First-principles data

Task: estimate the r²SCAN+rVV10 result for phosphorus pentafluoride (I4/m).
Answer: electron density of states mass 0.91 m_e, effective density of conduction states at 300 K 2.2e+19 per cm³ and distance to the next valence band 0.64 eV

Task: estimate the r²SCAN+U shifted to the HSE06 gap result for CrVO3 (P1).
Answer: refractive index at long wavelengths 2.34, electronic permittivity 5.48, refractive index at 589 nm 2.49, birefringence at long wavelengths 0.056, birefringence at 589 nm 0.108 and onset of direct absorption at 1 per μm 2.53 eV

Task: estimate the r²SCAN+U result for SrMn(SeO3)2 (P21/c).
Answer: distance to the next valence band of its spin 0.00 eV

Q: What does r²SCAN+rVV10 give for C5H10N2O5 (C2/c)?
A: The electrons per atom (filled shells, C 2p) is 2.3, the band centre from the valence band top (filled shells, C 2p) is -4.88 eV, the electrons per atom (filled shells, H 1s) is 0.6, the band centre from the valence band top (filled shells, H 1s) is -5.93 eV, the electrons per atom (filled shells, O 2p) is 4.7 and the band centre from the valence band top (filled shells, O 2p) is -3.17 eV.